{"compound": "the gas-phase dissociation Ni(CO)3(NH3) → Ni(CO)2(NH3) + CO", "method": "CCSD(T)//ωB97X-D3(BJ)", "remark": "not checked against measurements; some of this molecule's thresholds have a large triples correction", "bond dissociation energy at 0 K [eV]": 1.18}